Simulation summary

According to HSE06, rhombohedral lithium copper rhodium sulfide (Li2CuRh3S6) in R-3 (remark: doubtful: the cell and its end members may not have kept one structure) has a formation energy referenced to the P-3m1 phases of LiRhS2 and CuRhS2 of -0.734 meV/atom.